Simulation summary

r2SCAN+D3(BJ) run on rhombohedral YAuO2 [R-3m, rhombohedral], (11-20) face, 12.4 Å thick finished: surface energy γ = 1.24 J m-2
PBEsol run on tetragonal CaLa2SnO [P4/mmm, tetragonal] finished: density of states within about 0.4 eV of the Fermi energy = 0.744 states/eV per atom
HSE06 run on Mg4In3 [P63/m], (0001) surface, 5.3 Å film (remark: doubtful: it includes the strain energy of another functional's geometry) finished: surface energy γ = 0.50 J m-2
HSE06 run on tetragonal CuIn2PSe2 [I-4m2, tetragonal], (100) face, 4.1 Å thick finished: calculated direct band gap = 1.425 eV
r2SCAN run on tetragonal HfCrN [P4/nmm, tetragonal], nickel substitutional on chromium, substituted fraction x = 1/8 (remark: doubtful) finished: spin polarisation of the electronic states near the Fermi level = -6.20 %, largest local magnetic moment (spin contribution) = 2.267 Bohr magnetons
HSE06 run on Cs6Li6Fe6AsS11 [P1] finished: calculated occupied-unoccupied gap = 1.157 eV, largest local magnetic moment (spin contribution) = 3.619 Bohr magnetons
r2SCAN run on orthorhombic GaBAs2 [Fmm2, orthorhombic], neutral arsenic antisite on the gallium site (site 2 of 2), 32-atom supercell, referenced to the pure elements finished: energy of formation = 2.12 eV
r2SCAN run on orthorhombic Ba3Mn2S6 [Fmmm, orthorhombic], cesium substitutional on barium (8-fold site), substituted fraction x = 1/9 finished: density of states within about 0.4 eV of the Fermi energy = 0.361 states/eV per atom, spin polarisation of the electronic states near the Fermi level = 69.24 %, total spin moment per cell = 24.11 Bohr magnetons, largest local magnetic moment (spin contribution) = 3.825 Bohr magnetons
r2SCAN run on tetragonal Hf2RuPdBi2 [I-42d, tetragonal] (remark: doubtful: it includes the strain energy of another functional's geometry) finished: enthalpy of formation = -0.51 eV per atom
HSE06+D3(BJ) run on cubic Li8TeS3 [Pm-3m, cubic] finished: calculated largest energy gap near the Fermi level = 3.368 eV, calculated occupied-unoccupied gap = 3.368 eV
PBEsol run on Sc4Rh2CuZn [R-3m] finished: lowest optical phonon frequency at Γ (imaginary shown as negative) = 80.68 cm^-1
r2SCAN run on orthorhombic WTi2VO8 [Cmmm, orthorhombic] (remark: not the ground state) finished: lattice parameter along the a axis = 6.523 Å, unit-cell parameter b = 6.603 Å, lattice constant c = 5.939 Å, density = 5.953 g/cc, average nearest-neighbor distance ⟨dNN⟩ = 1.930 Å, shortest interatomic contact = 1.911 Å
PBEsol run on orthorhombic Mg8PdAu2 [Immm, orthorhombic], (001) face, 6.2 Å thick finished: work function Φ = 3.88 eV
r2SCAN run on rhombohedral NiAgCu2 [R3m, rhombohedral], (11-20) face, 3.9 Å thick finished: surface energy γ = 1.53 J m-2
PET-OMAD-S (machine-learned potential) run on rhombohedral Ni6ZnCdO14 [R3, rhombohedral] finished: cell volume per atom = 10.6 Å³/atom
optB88-vdW run on HfZr2Se3Te3, antimony substitutional on tellurium (site 3 of 3) in a sheet, substituted fraction x = 1/9 (remark: doubtful: it includes the strain energy of another functional's geometry) finished: substitution energy = 1.37 eV
HSE06 run on FeCo5Pd2 [P3m1], (11-20) surface, 5.1 Å film (remark: doubtful: the cells may be in different spin or electronic states, so their differences needn't come from the stated change) finished: net magnetization = 1.72 Bohr magnetons per atom
rMS-RPBEl run on D019 Ti3Sn [P63/mmc, hexagonal], tantalum substitutional on tin, substituted fraction x = 1/6 (remark: doubtful: it includes the strain energy of another functional's geometry) finished: substitution energy = 1.85 eV
r2SCAN+rVV10 run on SnGeSe3 [P-31m], sheet, 1 layer finished: average nearest-neighbor distance ⟨dNN⟩ = 2.464 Å, out-of-plane distance between the outermost atoms = 3.746 Å, lattice parameter along the a axis = 6.652 Å
mTASK run on HfTaCN [P3m1], Si substituting for C, 1 in 9 finished: density of states within about 0.4 eV of the Fermi energy = 0.177 states/eV per atom
r2SCAN+rVV10 run on tetragonal CdIn2O4 (cadmium indium oxide) [I41/amd, tetragonal], nickel substitutional on cadmium, substituted fraction x = 1/4 (remark: doubtful: the run may have ended in a false, metastable or unconverged electronic or spin state) finished: calculated largest energy gap near the Fermi level = 0.695 eV, calculated occupied-unoccupied gap = 0.000 eV
PBEsol run on δ′-dititanium nitride [I41/amd, tetragonal], sodium substitutional on titanium, substituted fraction x = 1/20 finished: substitution energy = 3.74 eV
PBEsol run on monoclinic MgCd3Hg2S6 [Cm, monoclinic], gold substitutional on mercury (site 1 of 2), substituted fraction x = 1/6 (remark: doubtful: the moment doesn't fit the electron count, so bands are partly filled on this k-mesh) finished: total spin moment per cell = 0.793 Bohr magnetons, largest local magnetic moment (spin contribution) = 0.169 Bohr magnetons
AM05 run on monoclinic CuBSe2 [C2/m, monoclinic], bismuth substitutional on selenium (4-fold site), substituted fraction x = 1/16 finished: density of states within about 0.4 eV of the Fermi energy = 0.293 states/eV per atom